orthorhombic ordered WS$_{1.5}$Te$_{0.5}$ (space group Imm2, no. 44) by PBE+D3(BJ) → harmonic average of the effective mass of holes over crystal directions 1.490 m_0
monoclinic HfSi$_5$Ge$_6$ (space group Cm, no. 8) by GGA-PBE → mean Hf-site bond distance (CN = 4) 2.634 Å
SnSi2Ge3 (space group P3m1) by r²SCAN (remark: without LO-TO splitting) → highest optical phonon frequency at Γ 401 cm⁻¹
TaVO5 (space group Pm), at 4.5 GPa by HSE → calculated direct band gap 2.747 eV
orthorhombic Ti$_3$MoAl$_8$ (space group Imm2, no. 44) by MACE-MPA-0 (machine-learned potential) → E$_f$ -0.37 eV atom⁻¹
Zr2Ni (space group I4/mcm) by PW91 → N(E) within ~0.2 eV of E$_F$ 1.086 states/eV per atom
tetragonal Sc$_2$BC$_2$ (space group I4/mmm, no. 139) by WC → E$_f$ -0.65 eV atom⁻¹
tetragonal Cs$_2$CuSbF$_6$ (space group P4/mmm, no. 123), at a pressure of 5 GPa by GGA-PBEsol → calculated electronic band gap 0.00 eV
trigonal LaYbAl$_2$O$_6$ (space group P$\bar{3}$m1, no. 164) by MACE-MPA-0 (machine-learned potential) → Hill shear modulus 39.67 GPa, aggregate Young's modulus Y (VRH) 107.1 GPa, C$_{11}$ 133.9 GPa, C$_{12}$ 92.19 GPa, C$_{13}$ 103.4 GPa, C$_{33}$ 268.4 GPa
cubic MgW$_2$ (space group Fd$\bar{3}$m, no. 227) by GGA-PBE → E$_f$ 0.53 eV atom⁻¹
tetragonal SrCaHf$_2$O$_6$ (space group P4/mmm, no. 123), at a pressure of 3 GPa by MACE-MPA-0 (machine-learned potential) → cell volume per atom 13.8 Å3/atom
orthorhombic RuCoPdNi (space group Pmmm, no. 47), ε$_{biax}$ = +3% in the (001) plane, all other strains zero by GGA-PBEsol → N(E) within ~0.2 eV of E$_F$ 1.311 states/eV per atom, near-E$_F$ spin polarization -28.68 %, maximum atom-resolved spin moment 1.973 Bohr magnetons